Simulation summary

We ran r2SCAN meta-GGA on a neutral Se-on-Sn antisite in Sc4SnC2Se in P-6m2 (32-atom cell) and found that its average nearest-neighbor outward relaxation at the defect site is -0.026 angstrom and its max. displacement of host atoms is 0.191 angstrom.
We ran vdW-DF-C09 on a (001) slab of Ga3Ag3Ca in P21/m (8.9 Å thick) and found that its electronic DOS in a window of about ±0.2 eV centered on the Fermi energy is 0.402 states/eV per atom.
When InNi2Cu in Cmcm is calculated with WC (remark: doubtful: it includes the strain energy of another functional's geometry), the alloy formation enthalpy from the P63/mmc parent compounds Cu3In and Ni3In is -26.91 meV per atom.
When a (11-20) slab of ZnAuTi4C2 in P-6m2 (6.1 Å thick) is calculated with GGA-PBEsol, the E_vac − E_F is 3.35 eV.
When a (001) slab of YPo in Fm-3m (9.4 Å thick) is calculated with GGA-PBEsol, the computed energy band gap is 0.00 eV.
We ran GGA-PBEsol on a slab cut parallel to the (110) plane of AlCo2Mn (ca. 10 Å thick, outermost aluminum exchanged for tin) and found that its E_vac − E_F is 4.65 eV.
We ran r²SCAN+SOC on a (100) slab of AuPtHf2 in P21/m (10.2 Å thick) and found that its E_vac − E_F is 3.91 eV.
We ran GGA-PBEsol on TiSiGe in Fdd2 and found that its electronic DOS in a window of about ±0.4 eV centered on the Fermi energy is 0.370 states/eV per atom.